Simulation summary

At the r2SCAN level, a Zn atom (bonded to 4 O; 3.53 Å from the defect) at an O vacancy (charge 0; the missing O was bonded to 3 Ga; nearest metals Ga at 1.6 Å, Ga at 1.7 Å, Ga at 2.3 Å, Ga at 3.2 Å and Ga at 3.3 Å) in non-crystalline Ga-Zn oxide of metal composition Ga:Zn = 5:1 (remark: such values missed their lab check; a learned potential made the glass; includes a lasting rearrangement of the glass) shows a nuclear quadrupole coupling constant C_Q of ⁶⁷Zn of -23.8 MHz and an asymmetry parameter of the nuclear quadrupole interaction of 0.63. At the r2SCAN level, a Zn atom (bonded to 4 O; 3.36 Å from the defect) at an O vacancy holding one H (charge -1; as H on metal; the missing O was bonded to 2 Ga and 1 Zn; nearest metals Zn at 1.7 Å, Ga at 1.7 Å, Ga at 2.1 Å, Zn at 3.4 Å and Ga at 3.5 Å) in non-crystalline Ga-Zn oxide of metal composition Ga:Zn = 1:1 (remark: such values missed their lab check; a learned potential made the glass; metals trap two of the electrons) shows a nuclear quadrupole coupling constant C_Q of ⁶⁷Zn of 27.3 MHz and an asymmetry parameter of the nuclear quadrupole interaction of 0.17. According to r2SCAN, a Zn atom (bonded to 4 O; to 5 O without the defect; 3.75 Å from the defect) at interstitial H (charge -1; as a hydroxyl; nearest metals Zn at 2.6 Å, Zn at 2.7 Å, Zn at 2.9 Å, Ga at 3.0 Å and In at 3.2 Å) in amorphous In-Ga-Zn oxide (In:Ga:Zn = 1:3:6) (remark: such values missed their lab check; a learned potential made the glass; it may ionize in a larger cell; metals trap two of the electrons, and in HSE06 such forms are almost never as stable as charge +1) has a nuclear quadrupole coupling constant C_Q of ⁶⁷Zn of 16.1 MHz and an asymmetry parameter of the nuclear quadrupole interaction of 0.58. According to LAK on r2SCAN geometries, a Zn atom (bonded to 4 O; 2.50 Å from the defect) at interstitial H (charge -1; as a hydroxyl; nearest metals Ga at 2.4 Å, Zn at 2.5 Å, Zn at 2.5 Å, Zn at 2.7 Å and Zn at 2.7 Å) in non-crystalline Ga-Zn oxide of metal composition Ga:Zn = 1:2 (remark: such values missed their lab check; a learned potential made the glass; metals trap two of the electrons, and in HSE06 such forms are almost never as stable as charge +1; includes a lasting rearrangement of the glass) has a nuclear quadrupole coupling constant C_Q of ⁶⁷Zn of 15.2 MHz. According to HSE06 on r2SCAN geometries, a Zn atom (bonded to 4 O at 1.92 to 2.03 Å) in non-crystalline In-Zn oxide of metal composition In:Zn = 1:5 (melt-quench model no. 4, without defects) (remark: such values missed their lab check; a learned potential made the glass) has a nuclear quadrupole coupling constant C_Q of ⁶⁷Zn of 13.5 MHz. According to HSE06 on r2SCAN geometries, a Zn atom (with a share of the trapped electrons; neighbours O at 1.96, 1.99 and 2.08 Å; nearest metal Zn at 2.48 Å; 1.87 Å from the defect) at an O vacancy (charge 0; the missing O was bonded to 4 Zn; nearest metals Zn at 1.5 Å, Zn at 1.5 Å, Zn at 1.9 Å, Zn at 2.4 Å and Zn at 3.4 Å) in amorphous Ga-Zn oxide (Ga:Zn = 1:5) (remark: such values missed their lab check; a learned potential made the glass) has a nuclear quadrupole coupling constant C_Q of ⁶⁷Zn of 18.6 MHz and an asymmetry parameter of the nuclear quadrupole interaction of 0.35. At the HSE06 on r2SCAN geometries level, a Zn atom (bonded to 4 O; 2.42 Å from the defect) at interstitial H (charge +1; as a hydroxyl; nearest metals Zn at 2.4 Å, Ga at 2.5 Å, Ga at 2.8 Å, Ga at 2.8 Å and Ga at 2.9 Å) in non-crystalline Ga-Zn oxide of metal composition Ga:Zn = 2:1 (remark: such values missed their lab check; a learned potential made the glass; includes a lasting rearrangement of the glass) shows a nuclear quadrupole coupling constant C_Q of ⁶⁷Zn of -26.5 MHz. According to r2SCAN, a Zn atom (bonded to 4 O at 1.91 to 2.13 Å) in In-Ga-Zn oxide (amorphous, 5:1:6 metal atomic ratio) (melt-quench model no. 7, without defects) (remark: such values missed their lab check; a learned potential made the glass) has a nuclear quadrupole coupling constant C_Q of ⁶⁷Zn of 19.1 MHz and an asymmetry parameter of the nuclear quadrupole interaction of 0.86. At the HSE06 on r2SCAN geometries level, a Zn atom (bonded to 5 O; to 4 O without the defect; 2.74 Å from the defect) at interstitial H (charge +1; as a hydroxyl; nearest metals In at 2.5 Å, In at 2.6 Å, Zn at 2.6 Å, In at 2.7 Å and Zn at 2.7 Å) in In-Ga-Zn oxide (amorphous, 5:1:3 metal atomic ratio) (remark: such values missed their lab check; a learned potential made the glass) shows a nuclear quadrupole coupling constant C_Q of ⁶⁷Zn of 24.1 MHz. According to r2SCAN, a Zn atom (bonded to 3 O and 1 H; to 4 O without the defect; 1.83 Å from the defect) at an O vacancy holding one H (charge +1; as H on metal; the missing O was bonded to 1 In, 1 Ga and 2 Zn; nearest metals Ga at 1.8 Å, Zn at 2.0 Å, In at 2.5 Å, Zn at 2.6 Å and Ga at 3.2 Å) in amorphous In-Ga-Zn oxide (In:Ga:Zn = 1:1:4) (remark: such values missed their lab check; a learned potential made the glass) has a nuclear quadrupole coupling constant C_Q of ⁶⁷Zn of -23.8 MHz and an asymmetry parameter of the nuclear quadrupole interaction of 0.89. At the LAK on r2SCAN geometries level, a Zn atom (bonded to 4 O; 3.74 Å from the defect) at an O vacancy (charge +2; the missing O was bonded to 2 In and 2 Zn; nearest metals Zn at 2.2 Å, In at 2.5 Å, In at 2.6 Å, Zn at 2.7 Å and Zn at 3.1 Å) in non-crystalline In-Zn oxide of metal composition In:Zn = 1:2 (remark: such values missed their lab check; a learned potential made the glass) shows a nuclear quadrupole coupling constant C_Q of ⁶⁷Zn of 17.3 MHz. At the HSE06 on r2SCAN geometries level, a Zn atom (bonded to 4 O; 3.24 Å from the defect) at interstitial H (charge -1; as a hydroxyl; nearest metals Zn at 2.4 Å, Ga at 2.4 Å, Zn at 2.4 Å, Zn at 2.7 Å and Ga at 3.1 Å) in In-Ga-Zn oxide (amorphous, 2:1:3 metal atomic ratio) (remark: such values missed their lab check; a learned potential made the glass; it may ionize in a larger cell; metals trap two of the electrons, and in HSE06 such forms are almost never as stable as charge +1; the sign means little, as η is near 1) shows a nuclear quadrupole coupling constant C_Q of ⁶⁷Zn of -17.8 MHz.